DFT results

According to DFT-PBEsol, Ru72W18N10 (amorphous) (melt-quenched) (remark: a learned potential made the glass) has a minimum N–N nearest-neighbour separation of 2.47 Å, a min. N-to-W NN distance of 1.95 Å, a min. N-to-Ru NN distance of 1.92 Å, a minimum W–W nearest-neighbour separation of 2.60 Å, a min. W-to-Ru NN distance of 2.43 Å and a minimum Ru–Ru nearest-neighbour separation of 2.39 Å.